Calculated properties

NiRuGe (#8) by r²SCAN -> calculated E_gap 0.00 eV